Computed values

Q: What does r²SCAN+rVV10 give for Ba5Ga4S7Te4 (Imm2)?
A: The elastic modulus c11 is 84.6 GPa, the elastic modulus c12 is 30.5 GPa, the elastic modulus c13 is 22.1 GPa, the elastic modulus c22 is 52.1 GPa, the elastic modulus c23 is 27.2 GPa and the elastic modulus c33 is 62.4 GPa.

Task: estimate the r²SCAN result for GaY6Zn5 (Cmmm).
Answer: elastic modulus c11 128 GPa, elastic modulus c12 24.6 GPa, elastic modulus c13 49.1 GPa, elastic modulus c22 126 GPa, elastic modulus c23 47.7 GPa and elastic modulus c33 104 GPa

Q: What does r²SCAN give for Bi6O20SrV4 (P-1)?
A: The elastic modulus c24 is 4.4 GPa, the elastic modulus c25 is 3.9 GPa, the elastic modulus c26 is -0.7 GPa, the elastic modulus c34 is 5.8 GPa, the elastic modulus c35 is -5.1 GPa and the elastic modulus c36 is 8.2 GPa.

Q: What does r²SCAN give for BaPt3Si (P4mm)?
A: The elastic modulus c11 is 176 GPa, the elastic modulus c12 is 89.4 GPa, the elastic modulus c13 is 104 GPa, the elastic modulus c33 is 196 GPa, the elastic modulus c44 is 59.3 GPa and the elastic modulus c66 is 42.2 GPa.

Q: What does r²SCAN give for GdS3Sc (Pnma)?
A: The elastic modulus c44 is 23.5 GPa, the elastic modulus c55 is 48.2 GPa and the elastic modulus c66 is 49.0 GPa.

Q: What does r²SCAN+rVV10 give for F3OSb (P-1)?
A: The elastic modulus c24 is -1.3 GPa, the elastic modulus c25 is -14.4 GPa, the elastic modulus c26 is -6.7 GPa, the elastic modulus c34 is -1.9 GPa, the elastic modulus c35 is -24.9 GPa and the elastic modulus c36 is -4.9 GPa.

Q: What does r²SCAN+U give for Cu3F6Ni (P-1)?
A: The elastic modulus c44 is 17.5 GPa, the elastic modulus c55 is 16.5 GPa, the elastic modulus c66 is 11.2 GPa, the elastic modulus c14 is 4.8 GPa, the elastic modulus c15 is 12.8 GPa and the elastic modulus c16 is 5.2 GPa.

Q: What does r²SCAN give for GaO12P3Zr2 (R-3c)?
A: The elastic modulus c11 is 185 GPa, the elastic modulus c12 is 94.5 GPa, the elastic modulus c13 is 92.1 GPa, the elastic modulus c33 is 158 GPa, the elastic modulus c44 is 62.3 GPa and the elastic modulus c14 is -12.5 GPa.